{"formula": "radium hafnium sulfide (RaHfS3)", "sg": "I4/mcm, no. 140", "xc": "r2SCAN meta-GGA", "electronic dielectric constant": 7.77}